Relaxed structures from a DFT study of interstitial Pd at the perfect screw dislocation in Ge (Fd-3m)

They can include metastable forms and reference structures, such as a clean host or a free molecule. Learned potentials proposed many of the starting structures, and made any amorphous part.

The defect in the dipole's cell (Ge576Pd), relaxed in r2SCAN:
577
Lattice="21.2816 -19.7002 2.0054 20.7081 19.7002 -2.014 0 0 16.0607" pbc="T T T"
Ge 30.173 10.247 -1.008
Ge 27.841 9.468 -0.782
Ge 13.867 6.905 -0.659
Ge 13.871 9.364 -0.726
Ge 25.525 6.189 -0.564
Ge 16.188 10.206 -0.582
Ge 23.175 10.286 -0.569
Ge 25.487 13.591 -0.611
Ge 18.554 6.138 -0.488
Ge 20.868 6.983 -0.479
Ge 20.857 9.443 -0.523
Ge 16.186 12.667 -0.548
Ge 23.167 12.748 -0.516
Ge 18.501 13.508 -0.472
Ge 18.586 3.68 -0.342
Ge 18.476 15.967 -0.335
Ge 20.782 16.822 -0.313
Ge 20.716 19.278 -0.057
Ge 14.19 -0.476 0.049
Ge 16.447 0.378 -0.033
Ge 40.811 0.404 0.001
Ge 27.86 -0.405 0.055
Ge 5.839 0.471 0.085
Ge 25.748 -3.674 0.418
Ge 14.115 -2.94 0.374
Ge 5.715 2.919 0.374
Ge 36.079 3.633 0.401
Ge 30.068 0.475 0.546
Ge 33.761 2.784 0.531
Ge 28.064 -2.834 0.571
Ge 8.048 3.669 0.63
Ge 11.826 -6.298 0.746
Ge 11.836 -3.878 0.667
Ge 8.047 6.148 0.734
Ge 30.464 -6.971 0.877
Ge 31.346 6.959 0.869
Ge 31.357 9.423 0.946
Ge 10.361 9.417 1.013
Ge 9.473 -6.991 1.081
Ge 10.361 6.95 1.093
Ge 32.783 -6.183 1.237
Ge 28.988 3.81 1.242
Ge 28.998 6.243 1.196
Ge 12.699 10.186 1.24
Ge 32.785 -3.709 1.334
Ge 26.676 10.289 1.274
Ge 26.674 12.757 1.341
Ge 7.065 -2.776 1.438
Ge 12.755 2.797 1.406
Ge 15.052 6.105 1.397
Ge 17.363 9.401 1.442
Ge 24.35 9.471 1.419
Ge 15.015 13.481 1.45
Ge 22.041 6.168 1.536
Ge 17.372 6.942 1.493
Ge 24.356 7.011 1.452
Ge 19.68 10.243 1.484
Ge 19.669 12.702 1.529
Ge 21.983 13.546 1.517
Ge 4.75 -3.641 1.56
Ge 35.111 -2.938 1.595
Ge 26.704 2.906 1.593
Ge 15.073 3.644 1.551
Ge 10.756 -0.569 1.674
Ge 19.758 2.856 1.702
Ge 22.063 3.707 1.676
Ge 21.95 16.003 1.662
Ge 35.02 -0.488 1.909
Ge 26.612 0.445 1.946
Ge 17.538 -0.456 2.035
Ge 24.358 -0.406 2.014
Ge 2.291 0.438 1.987
Ge 12.973 0.369 1.965
Ge 19.838 0.402 1.981
Ge 37.327 0.375 1.998
Ge 6.976 -0.341 2.115
Ge 20.04 -16.841 2.273
Ge 22.346 -15.985 2.296
Ge 22.233 -3.704 2.308
Ge 17.594 -2.913 2.279
Ge 22.321 -13.527 2.433
Ge 19.953 -7.003 2.441
Ge 15.287 -3.758 2.383
Ge 24.538 -2.851 2.355
Ge 37.262 2.825 2.355
Ge 4.545 3.739 2.388
Ge 17.659 -12.764 2.476
Ge 24.636 -12.687 2.511
Ge 17.649 -10.303 2.528
Ge 24.634 -10.226 2.546
Ge 19.966 -9.462 2.484
Ge 15.3 -6.216 2.522
Ge 22.267 -6.16 2.452
Ge 15.339 -13.602 2.568
Ge 26.955 -6.924 2.626
Ge 10.626 -2.895 2.614
Ge 12.983 -9.503 2.732
Ge 26.951 -9.382 2.688
Ge 12.987 -7.051 2.739
Ge 29.308 -3.651 2.703
Ge 32.544 3.654 2.667
Ge 29.293 -6.126 2.821
Ge 9.202 3.005 2.764
Ge 32.543 6.12 2.802
Ge 9.105 0.595 3.048
Ge 30.175 10.263 3.011
Ge 30.042 0.646 3.119
Ge 33.986 -7.063 3.241
Ge 8.299 -6.132 3.16
Ge 30.183 3.057 3.222
Ge 11.551 6.111 3.172
Ge 8.316 -3.657 3.281
Ge 31.622 -2.888 3.349
Ge 11.554 3.641 3.316
Ge 27.84 7.02 3.261
Ge 13.869 9.389 3.299
Ge 27.843 9.48 3.258
Ge 13.876 6.926 3.365
Ge 16.192 10.212 3.434
Ge 23.172 10.277 3.444
Ge 25.484 13.577 3.391
Ge 18.547 6.13 3.526
Ge 25.519 6.201 3.458
Ge 20.863 6.976 3.533
Ge 20.854 9.435 3.489
Ge 16.184 12.67 3.468
Ge 23.165 12.738 3.495
Ge 18.498 13.514 3.546
Ge 36.285 -3.76 3.596
Ge 3.546 -2.838 3.63
Ge 16.264 2.817 3.62
Ge 25.53 3.744 3.587
Ge 38.592 -2.913 3.698
Ge 23.226 2.893 3.708
Ge 18.576 3.669 3.671
Ge 18.474 15.974 3.685
Ge 20.779 16.825 3.708
Ge 38.548 -0.455 3.947
Ge 27.92 -0.343 3.927
Ge 3.381 -0.394 3.983
Ge 20.984 -0.425 4.025
Ge 16.312 0.37 3.992
Ge 23.257 0.439 3.995
Ge 33.974 0.378 4.02
Ge 40.846 0.402 3.995
Ge 20.704 19.279 3.99
Ge 13.993 -0.491 4.101
Ge 5.639 0.457 4.065
Ge 23.522 -16.809 4.276
Ge 18.866 -16.027 4.318
Ge 18.76 -3.734 4.305
Ge 21.064 -2.879 4.282
Ge 31.765 -0.573 4.321
Ge 18.788 -6.192 4.441
Ge 25.738 -3.645 4.43
Ge 14.114 -2.94 4.389
Ge 5.713 2.92 4.391
Ge 36.073 3.648 4.426
Ge 18.835 -13.567 4.461
Ge 25.808 -13.504 4.521
Ge 21.151 -12.722 4.452
Ge 21.141 -10.261 4.495
Ge 23.46 -9.419 4.538
Ge 16.474 -7.031 4.518
Ge 23.451 -6.957 4.487
Ge 14.166 -12.784 4.624
Ge 16.479 -9.489 4.552
Ge 25.77 -6.112 4.586
Ge 11.781 -3.69 4.644
Ge 28.055 -2.783 4.555
Ge 33.754 2.806 4.568
Ge 28.129 -12.689 4.696
Ge 14.164 -10.33 4.691
Ge 28.13 -10.232 4.711
Ge 11.782 -6.169 4.747
Ge 7.993 3.857 4.686
Ge 8.002 6.277 4.764
Ge 30.467 -6.989 4.895
Ge 31.353 6.961 4.88
Ge 30.459 -9.45 4.967
Ge 10.365 9.425 5.028
Ge 31.356 9.425 4.958
Ge 9.467 -6.97 5.106
Ge 10.357 6.965 5.101
Ge 32.821 -6.298 5.227
Ge 29.023 6.198 5.236
Ge 32.828 -3.875 5.298
Ge 29.01 3.738 5.323
Ge 12.696 10.203 5.278
Ge 26.658 10.316 5.289
Ge 7.075 -2.818 5.419
Ge 15.052 6.089 5.414
Ge 24.344 9.473 5.437
Ge 26.658 12.771 5.361
Ge 12.765 2.759 5.454
Ge 17.371 6.935 5.51
Ge 24.346 7.014 5.471
Ge 17.364 9.398 5.457
Ge 19.683 10.241 5.498
Ge 19.674 12.702 5.541
Ge 15.016 13.482 5.47
Ge 21.991 13.549 5.53
Ge 4.756 -3.662 5.561
Ge 35.108 -2.939 5.602
Ge 26.696 2.931 5.604
Ge 15.082 3.621 5.573
Ge 22.033 6.172 5.552
Ge 9.073 0.549 5.689
Ge 19.752 2.858 5.717
Ge 22.057 3.714 5.692
Ge 21.962 16.009 5.674
Ge 35.182 -0.474 5.936
Ge 26.758 0.48 5.917
Ge 17.536 -0.457 6.008
Ge 6.857 -0.389 5.979
Ge 24.462 -0.389 6.012
Ge 19.818 0.403 5.982
Ge 37.443 0.375 6.01
Ge 12.857 0.324 6.13
Ge 2.294 0.435 6.057
Ge 20.049 -16.845 6.284
Ge 22.355 -15.995 6.308
Ge 22.24 -3.692 6.326
Ge 17.588 -2.911 6.288
Ge 22.328 -13.535 6.447
Ge 15.284 -3.76 6.403
Ge 24.548 -2.837 6.377
Ge 37.28 2.82 6.359
Ge 4.542 3.738 6.401
Ge 17.66 -12.755 6.494
Ge 24.643 -12.693 6.526
Ge 17.651 -10.295 6.545
Ge 19.969 -9.455 6.503
Ge 19.958 -6.996 6.46
Ge 15.302 -6.218 6.53
Ge 22.273 -6.151 6.47
Ge 15.341 -13.592 6.594
Ge 24.633 -10.235 6.56
Ge 26.948 -6.955 6.632
Ge 9.203 2.872 6.631
Ge 12.98 -9.493 6.717
Ge 26.958 -9.421 6.695
Ge 12.98 -7.034 6.704
Ge 29.265 -3.67 6.682
Ge 32.51 3.643 6.695
Ge 29.272 -6.14 6.825
Ge 10.629 -3.022 6.777
Ge 32.525 6.118 6.822
Ge 31.729 -0.626 6.923
Ge 30.173 10.257 7.025
Ge 10.727 -0.613 7.063
Ge 8.279 -6.127 7.185
Ge 31.617 -3.034 7.222
Ge 11.53 6.108 7.179
Ge 27.824 7.057 7.247
Ge 33.981 -7.043 7.293
Ge 8.277 -3.658 7.33
Ge 30.179 2.92 7.312
Ge 11.513 3.634 7.3
Ge 13.872 9.363 7.308
Ge 27.833 9.5 7.255
Ge 13.868 6.904 7.373
Ge 16.189 10.206 7.449
Ge 25.489 13.588 7.422
Ge 18.555 6.138 7.545
Ge 25.519 6.204 7.47
Ge 20.858 9.443 7.509
Ge 23.176 10.287 7.463
Ge 16.186 12.668 7.483
Ge 23.168 12.748 7.516
Ge 36.281 -3.76 7.602
Ge 3.568 -2.843 7.637
Ge 16.283 2.825 7.648
Ge 25.532 3.747 7.613
Ge 20.869 6.983 7.554
Ge 18.502 13.508 7.559
Ge 38.585 -2.912 7.719
Ge 23.227 2.895 7.719
Ge 18.588 3.681 7.693
Ge 18.477 15.967 7.696
Ge 20.783 16.822 7.718
Ge 33.844 0.319 7.89
Ge 38.539 -0.458 8.001
Ge 3.522 -0.394 8.009
Ge 20.981 -0.42 8.026
Ge 27.798 -0.395 8.019
Ge 16.45 0.38 8.004
Ge 23.281 0.439 7.983
Ge 40.819 0.404 8.032
Ge 20.716 19.277 7.977
Ge 14.192 -0.474 8.084
Ge 5.84 0.47 8.116
Ge 30.001 0.583 8.129
Ge 23.517 -16.807 8.303
Ge 18.875 -16.022 8.328
Ge 18.758 -3.726 8.319
Ge 21.064 -2.875 8.297
Ge 25.74 -3.667 8.443
Ge 14.117 -2.938 8.406
Ge 5.716 2.919 8.405
Ge 36.072 3.624 8.424
Ge 18.842 -13.565 8.472
Ge 25.811 -13.504 8.546
Ge 21.155 -12.721 8.462
Ge 21.143 -10.263 8.508
Ge 16.467 -7.029 8.536
Ge 23.449 -6.963 8.501
Ge 18.783 -6.186 8.457
Ge 33.755 2.759 8.544
Ge 14.15 -12.772 8.641
Ge 16.475 -9.489 8.568
Ge 23.46 -9.422 8.551
Ge 25.768 -6.129 8.595
Ge 28.054 -2.82 8.581
Ge 14.148 -10.304 8.704
Ge 11.838 -3.875 8.699
Ge 8.049 3.669 8.661
Ge 28.124 -12.668 8.763
Ge 28.126 -10.216 8.757
Ge 11.828 -6.294 8.777
Ge 8.047 6.148 8.764
Ge 30.462 -6.977 8.903
Ge 31.355 6.976 8.902
Ge 30.463 -9.443 8.983
Ge 10.36 9.419 9.043
Ge 31.362 9.436 8.977
Ge 9.474 -6.983 9.113
Ge 10.361 6.951 9.123
Ge 32.783 -6.192 9.249
Ge 28.998 6.297 9.227
Ge 32.785 -3.723 9.331
Ge 28.991 3.882 9.289
Ge 12.696 10.194 9.27
Ge 26.676 10.293 9.319
Ge 12.754 2.798 9.437
Ge 15.052 6.107 9.43
Ge 26.675 12.761 9.38
Ge 7.066 -2.776 9.469
Ge 17.371 6.943 9.525
Ge 24.356 7.016 9.49
Ge 17.362 9.402 9.473
Ge 24.349 9.475 9.454
Ge 19.679 10.244 9.515
Ge 15.012 13.484 9.479
Ge 21.982 13.546 9.549
Ge 4.751 -3.644 9.592
Ge 35.108 -2.942 9.614
Ge 26.721 2.931 9.614
Ge 15.072 3.645 9.583
Ge 22.042 6.169 9.571
Ge 19.669 12.702 9.56
Ge 10.756 -0.568 9.705
Ge 19.762 2.858 9.737
Ge 22.068 3.709 9.713
Ge 21.95 16.003 9.694
Ge 35.002 -0.492 9.909
Ge 24.41 -0.388 10.045
Ge 2.291 0.437 10.019
Ge 12.972 0.37 9.997
Ge 19.844 0.404 10.026
Ge 37.316 0.372 10.01
Ge 26.68 0.473 9.992
Ge 17.543 -0.453 10.074
Ge 6.976 -0.342 10.146
Ge 20.042 -16.841 10.304
Ge 22.347 -15.986 10.327
Ge 22.243 -3.695 10.34
Ge 17.597 -2.91 10.312
Ge 15.289 -3.755 10.415
Ge 24.55 -2.838 10.388
Ge 37.256 2.821 10.38
Ge 4.545 3.739 10.418
Ge 22.321 -13.528 10.464
Ge 17.658 -12.765 10.505
Ge 24.636 -12.688 10.542
Ge 19.968 -9.46 10.515
Ge 19.958 -7 10.471
Ge 22.273 -6.154 10.483
Ge 15.336 -13.607 10.595
Ge 17.649 -10.304 10.558
Ge 24.633 -10.228 10.576
Ge 15.303 -6.212 10.554
Ge 10.626 -2.893 10.645
Ge 26.949 -9.386 10.717
Ge 26.951 -6.929 10.652
Ge 29.287 -3.666 10.716
Ge 30.171 0.624 10.701
Ge 32.561 3.651 10.676
Ge 12.988 -9.494 10.764
Ge 12.99 -7.045 10.771
Ge 29.286 -6.136 10.844
Ge 9.201 3.006 10.795
Ge 32.553 6.116 10.827
Ge 30.177 10.263 11.045
Ge 9.104 0.596 11.079
Ge 8.3 -6.13 11.193
Ge 30.215 3.003 11.186
Ge 11.55 6.114 11.202
Ge 33.979 -7.051 11.27
Ge 8.316 -3.655 11.314
Ge 31.607 -2.936 11.327
Ge 11.553 3.643 11.347
Ge 27.851 7.009 11.313
Ge 13.865 9.398 11.33
Ge 27.848 9.473 11.302
Ge 13.873 6.932 11.395
Ge 25.483 13.579 11.427
Ge 25.525 6.202 11.492
Ge 20.853 9.436 11.521
Ge 16.19 10.215 11.465
Ge 23.171 10.278 11.478
Ge 16.18 12.674 11.498
Ge 23.164 12.738 11.528
Ge 36.279 -3.756 11.622
Ge 25.547 3.745 11.618
Ge 18.546 6.131 11.557
Ge 20.862 6.977 11.565
Ge 18.495 13.516 11.576
Ge 38.587 -2.911 11.725
Ge 3.546 -2.839 11.661
Ge 16.264 2.817 11.65
Ge 23.243 2.892 11.741
Ge 18.576 3.671 11.702
Ge 18.469 15.976 11.714
Ge 20.775 16.827 11.738
Ge 28.115 -0.32 11.935
Ge 31.752 -0.583 12.039
Ge 38.529 -0.454 11.973
Ge 3.38 -0.394 12.015
Ge 16.309 0.371 12.024
Ge 23.305 0.438 12.035
Ge 33.967 0.364 12.037
Ge 40.832 0.401 12.024
Ge 20.696 19.28 12.019
Ge 13.99 -0.491 12.132
Ge 21.017 -0.421 12.062
Ge 5.638 0.458 12.097
Ge 23.522 -16.809 12.307
Ge 18.861 -16.029 12.346
Ge 18.767 -3.731 12.336
Ge 21.074 -2.876 12.314
Ge 14.113 -2.939 12.42
Ge 5.713 2.921 12.421
Ge 18.833 -13.568 12.491
Ge 21.15 -12.721 12.482
Ge 21.143 -10.259 12.525
Ge 16.478 -7.029 12.549
Ge 23.458 -6.952 12.517
Ge 18.792 -6.189 12.472
Ge 25.761 -3.635 12.457
Ge 36.063 3.638 12.453
Ge 25.809 -13.504 12.552
Ge 16.482 -9.488 12.582
Ge 23.462 -9.416 12.568
Ge 25.78 -6.105 12.615
Ge 28.083 -2.765 12.585
Ge 33.743 2.791 12.592
Ge 14.171 -12.783 12.651
Ge 28.13 -12.688 12.727
Ge 14.168 -10.329 12.72
Ge 28.13 -10.23 12.741
Ge 11.78 -3.689 12.675
Ge 7.992 3.858 12.717
Ge 11.782 -6.169 12.778
Ge 8.002 6.279 12.795
Ge 30.465 -6.983 12.925
Ge 31.362 6.943 12.908
Ge 30.459 -9.445 12.997
Ge 31.357 9.412 12.988
Ge 9.467 -6.97 13.139
Ge 10.357 6.968 13.132
Ge 10.364 9.43 13.059
Ge 32.816 -6.276 13.257
Ge 32.818 -3.847 13.32
Ge 29.06 3.619 13.35
Ge 29.055 6.121 13.264
Ge 12.692 10.215 13.31
Ge 26.66 10.31 13.326
Ge 15.05 6.09 13.442
Ge 26.659 12.768 13.395
Ge 7.075 -2.817 13.45
Ge 12.764 2.759 13.483
Ge 17.369 6.937 13.54
Ge 24.349 7.01 13.504
Ge 17.362 9.4 13.487
Ge 24.344 9.47 13.469
Ge 19.681 10.243 13.528
Ge 15.013 13.486 13.503
Ge 4.756 -3.661 13.595
Ge 35.105 -2.937 13.632
Ge 26.714 2.919 13.635
Ge 15.08 3.623 13.601
Ge 22.034 6.171 13.582
Ge 19.672 12.704 13.571
Ge 21.989 13.55 13.56
Pd 30.244 0.403 13.659
Ge 9.072 0.549 13.721
Ge 19.755 2.858 13.745
Ge 22.061 3.713 13.72
Ge 21.96 16.011 13.704
Ge 17.539 -0.458 14.034
Ge 35.151 -0.477 13.975
Ge 6.857 -0.389 14.01
Ge 24.545 -0.394 14.045
Ge 19.823 0.402 14.005
Ge 37.42 0.372 14.04
Ge 26.886 0.476 13.952
Ge 2.289 0.436 14.086
Ge 12.853 0.324 14.16
Ge 20.045 -16.845 14.314
Ge 22.351 -15.995 14.337
Ge 17.588 -2.913 14.316
Ge 15.283 -3.762 14.433
Ge 22.252 -3.689 14.356
Ge 24.568 -2.841 14.409
Ge 37.273 2.819 14.389
Ge 4.541 3.739 14.431
Ge 22.328 -13.535 14.477
Ge 17.657 -12.759 14.524
Ge 19.969 -9.455 14.533
Ge 19.962 -6.995 14.49
Ge 22.279 -6.15 14.5
Ge 15.338 -13.6 14.623
Ge 24.643 -12.692 14.556
Ge 17.651 -10.298 14.575
Ge 24.634 -10.233 14.59
Ge 15.301 -6.22 14.56
Ge 12.979 -9.5 14.748
Ge 26.961 -9.417 14.726
Ge 12.979 -7.039 14.735
Ge 26.954 -6.95 14.663
Ge 29.276 -3.655 14.719
Ge 9.203 2.873 14.662
Ge 32.501 3.608 14.725
Ge 10.627 -3.022 14.808
Ge 29.277 -6.129 14.858
Ge 32.521 6.091 14.855
Ge 10.725 -0.614 15.094
Ge 8.278 -6.128 15.217
Ge 11.53 6.108 15.209
Ge 33.973 -7.026 15.327
Ge 31.629 -3.029 15.27
Ge 31.735 -0.617 15.272
Ge 11.513 3.634 15.33
Ge 27.841 7.013 15.268
Ge 8.276 -3.659 15.361
Ge 30.222 2.727 15.367
Ge 36.275 -3.757 15.637
Ge 25.536 3.731 15.642
Ge 3.566 -2.84 15.667
Ge 16.282 2.824 15.675
Ge 23.228 2.889 15.745
Ge 38.581 -2.91 15.75
Ge 38.528 -0.456 16.031
Ge 3.52 -0.392 16.037
Ge 20.988 -0.424 16.042
Ge 23.294 0.432 15.992
Ge 33.884 0.351 15.972
Ge 23.515 -16.806 16.332
Ge 18.757 -3.728 16.346
Ge 21.064 -2.878 16.323
Ge 18.87 -16.024 16.358
Ge 18.84 -13.567 16.503
Ge 21.153 -12.723 16.492
Ge 21.143 -10.265 16.538
Ge 23.45 -6.966 16.533
Ge 18.781 -6.189 16.485
Ge 25.811 -13.502 16.576
Ge 16.472 -9.494 16.598
Ge 23.46 -9.424 16.582
Ge 16.465 -7.034 16.565
Ge 25.769 -6.133 16.629
Ge 14.145 -12.786 16.672
Ge 14.144 -10.315 16.734
Ge 28.124 -12.666 16.794
Ge 28.127 -10.212 16.788
Ge 30.463 -9.439 17.015
